When O4SnZr in Cmmm is calculated with r2SCAN, the shear modulus is 98 GPa and the Young's modulus is 254 GPa.
We ran r2SCAN on an ordered In0.5Ga0.5Bi(102) slab in I-42d (remark: on (102), N next to Ga, H to Bi) and found that its barrier to splitting adsorbed NH3 in r2SCAN is 1.83 eV, its barrier to splitting gaseous NH3 in r2SCAN is 0.95 eV, its energy of NH3's fragments side by side in r2SCAN is 0.44 eV and its transition-state energy for splitting NH3 in r2SCAN is 0.953 eV.
We ran r2SCAN on Al2Ir3Ti3 in R3m and found that its largest atomic moment is 1.42 μB, its magnetisation is 0.00 T and its lead of parallel spins over the best other order is -8 meV per magnetic atom.
We ran the study of adsorption in HSE06+D4 (starting from r2SCAN's structures) on a Se4Sn3Sr(01-15) slab in R-3m (slab: large) and found that its adsorption energy of CO by HSE06+D4 is -0.39 eV.
When an InPd2Se3(0001) slab in P-3m1 is calculated with r2SCAN, the adsorption energy of O by r2SCAN is 2.11 eV, the adsorption energy of OH by r2SCAN is 0.56 eV and the adsorption energy of O less that of OH by r2SCAN is 1.55 eV.
We ran r2SCAN on HfMoN2 in P63/mmc and found that its formation energy is -0.87 eV/atom.
We ran r2SCAN, against HSE06's band edges on interstitial Zn in coesite (SiO2) in C2/c and found that its defect's donor level, below the conduction-band bottom is 3.04 eV and its defect's deepest level, from the nearer band edge is 3.10 eV.
When fluorine in an interstitial position (F_i) in N3W2 in Cm is calculated with r2SCAN, the binding energy of one added F atom is -1.31 eV, the volume that one added F atom takes up is 9.3 Å³ and the change of the cell's net moment with one F atom added is 0.00 μB.